Compound & Symmetry & System & Method & Remark & Result \\
\hline
BiTaO₄ & I4₁/amd & uniaxial strain ε = -1% along [001] & DFT (PBEsol) & - & strain energy per atom 0.984 meV per atom; uniaxial tensile stress (negative in compression) -1.912 GPa \\
1T-HfSe₂ & - & -1.5% (0001) biaxial strain & DFT (LDA) & - & strain energy per atom 5.209 meV per atom; average in-plane stress (σ_xx + σ_yy)/2 (tensile > 0) -1.986 GPa \\
TiSiO₄ & Cmmm & +1% (001) biaxial strain & rigid-ion Morse (force field) & - & strain energy per atom 2.488 meV per atom; average in-plane stress (σ_xx + σ_yy)/2 (tensile > 0) 4.143 GPa \\
GeSi₂O₆ & C222 & +2.25% biaxial strain parallel to (001), zero out-of-plane strain & MACE-MPA-0+D3(BJ) (machine-learned potential) & - & strain energy per atom 11.31 meV per atom; average in-plane stress (σ_xx + σ_yy)/2 (tensile > 0) 5.323 GPa \\
YIn₂AlO₆ & R3 & uniaxial strain ε = +0.8% along [0001] & DFT (r2SCAN) & - & strain energy per atom 0.405 meV per atom; uniaxial tensile stress (negative in compression) 1.580 GPa \\
FeNiTe₂ & P3̄m1 & -4.5% (101̄0) biaxial strain & MACE-MPA-0 (machine-learned potential) & - & strain energy per atom 31.33 meV per atom; average in-plane stress (σ_xx + σ_yy)/2 (tensile > 0) -6.656 GPa \\
In₂GaAsSb₂ & Imm2 & +1.2% (010) biaxial strain & PET-OMat-S (machine-learned potential) & - & strain energy per atom 2.350 meV per atom; average in-plane stress (σ_xx + σ_yy)/2 (tensile > 0) 0.982 GPa \\
Hf₂ZrNbO₈ & Pmm2 & -1.2% (010) biaxial strain & MACE-MPA-0 (machine-learned potential) & - & strain energy per atom 2.848 meV per atom; average in-plane stress (σ_xx + σ_yy)/2 (tensile > 0) -3.439 GPa \\
SnPtSe₄ & - & sheet, in-plane uniaxial ε = +2.4%, ⊥ shortest lattice translation, other dimensions kept constant & DFT (PBE) & - & strain energy per atom 4.903 meV per atom; uniaxial stress (tension positive) 1.555 N/m \\
CdO & Fm-3m & -0.8% uniaxial strain along [110] & DFT (PBE) & - & strain energy per atom 0.363 meV per atom; uniaxial tensile stress (negative in compression) -0.976 GPa \\
BiVO₄ & P4/nbm & -2% (001) biaxial strain & DFT (PBEsol) & - & strain energy per atom 5.149 meV per atom; average in-plane stress (σ_xx + σ_yy)/2 (tensile > 0) -3.378 GPa \\
Cd₂ZnTe₃ & P3m1 & -3.6% (0001) biaxial strain & DFT (PBE) & - & strain energy per atom 21.05 meV per atom; average in-plane stress (σ_xx + σ_yy)/2 (tensile > 0) -2.744 GPa \\
YFe₂ & P6₃/mmc & +2.25% biaxial strain parallel to (0001), zero out-of-plane strain & SevenNet-l3i5 (machine-learned potential) & - & strain energy per atom 11.07 meV per atom; average in-plane stress (σ_xx + σ_yy)/2 (tensile > 0) 4.670 GPa \\
BiSbIBr₅ & - & sheet, biaxial in-plane strain ε = +0.75% & DFT (LDA) & - & strain energy per atom 0.355 meV per atom; average in-plane stress (tensile positive) 0.121 N/m \\
RbRu₂Ge₂ & Fddd & +2% (100) biaxial strain & PET-MAD-S 1.6 (machine-learned potential) & - & strain energy per atom 7.099 meV per atom; average in-plane stress (σ_xx + σ_yy)/2 (tensile > 0) 2.621 GPa \\
RuFeNiAl & F4̄3m & uniaxial strain ε = +1.6% along [111] & MACE-MPA-0 (machine-learned potential) & - & strain energy per atom 2.825 meV per atom; uniaxial tensile stress (negative in compression) 4.347 GPa \\
MnZnOTe & P3m1 & +2% (0001) biaxial strain & CHGNet 0.3.0 (machine-learned potential) & - & strain energy per atom 4.013 meV per atom; average in-plane stress (σ_xx + σ_yy)/2 (tensile > 0) 1.448 GPa \\
Mn₃Ir & P6₃/mmc & [11̄00]–[0001] shear strain: +3.6% & MACE-MPA-0 (machine-learned potential) & - & strain energy per atom 3.891 meV per atom; τ 2.908 GPa \\
cubic LaAlO3 & Pm-3m & +2.25% shear strain between [001] and [110] & DFT (PBE) & - & strain energy per atom 2.611 meV per atom; τ 3.394 GPa \\
FeCoB₂ & P2₁/m & +2.4% biaxial strain parallel to (010), zero out-of-plane strain & DFT (PBEsol) & doubtful & strain energy per atom 17.63 meV per atom \\
BiRuO3 & R3c & +1.5% uniaxial strain along [0001] & SevenNet-l3i5 (machine-learned potential) & - & strain energy per atom 0.543 meV per atom; uniaxial tensile stress (negative in compression) 0.895 GPa \\
ordered K₀.₅Na₀.₅H & P4/mmm & [110]–[001] shear strain: +4.5% & BLYP+D3(BJ) & - & strain energy per atom 1.580 meV per atom; τ 0.663 GPa \\
ordered Ni₃Ge₀.₅Si₀.₅ & P4/mmm & +2% biaxial strain parallel to (001), zero out-of-plane strain & PET-OMAD-S (machine-learned potential) & - & strain energy per atom 11.90 meV per atom; average in-plane stress (σ_xx + σ_yy)/2 (tensile > 0) 8.404 GPa \\
ordered Cd₀.₆Hg₀.₄S₀.₄Te₀.₆ & Cm & -1.5% (001) biaxial strain & DFT (LDA) & - & strain energy per atom 2.097 meV per atom; average in-plane stress (σ_xx + σ_yy)/2 (tensile > 0) -0.769 GPa \\